DFT results

MgTaN2 (P63/mmc) by r2SCAN => optical transmission window width above the lowest-energy plasmon 1.35 eV, bandwidth of hyperbolic dispersion 0.12 eV, C* (CIE L*C*h) 5, L* colour parameter 58, color coordinate a* -4, b* value -3
GaZr3O (Cmcm) by r2SCAN => London magnetic penetration depth of the defect-free crystal 70 nm, r2SCAN superconducting coherence length in the clean limit, including any spin-orbit correction 434 nm, λep⟨(ħω)²⟩ in r²SCAN, including any correction for spin–orbit coupling 252 meV², logarithmic moment ω_log of the Eliashberg spectral function at the r2SCAN level, after any spin-orbit correction 19.1 meV
AgGaAlP5 (I-4) by r2SCAN => enthalpy of formation -0.26 eV/atom
MgCdCl4 (R-3m) by HSE06+D3 => magnetization M 0.00 μB per atom
HfIrSn (P-62m), (11-21) surface by r2SCAN => surface formation energy 1.38 J/m^2
Ni3Mg2O8 (C2/m) by r²SCAN+U => shear modulus 63 GPa, Young's modulus E 168 GPa
ThHf3Zr4TeS23 (Pm) by r²SCAN+rVV10 => volume per atom 21.7 Å³/atom
AgHfMgB3 (P-3m1) by PBEsol => resistivity ρ at 300 K 11.9 uOhm cm
Sn2Ta5Ge (I4/mcm) by r²SCAN+rVV10 => volume per atom 18.4 Å³/atom
Ti2MnO5(011) surface (Cmcm) by r²SCAN+U => surface formation energy 0.95 J/m^2
MgAg2GeTe4 (I-4), temperature: 300 by r²SCAN+rVV10 => κL,c(300 K) from DFT (r2SCAN) + phonon BTE 0.85 W/(m·K)
NaSbO2 (sodium metaantimonite) (C2/c) by TASK => calculated offset of the lowest direct gap above the band gap from the TASK meta-GGA 0.03 eV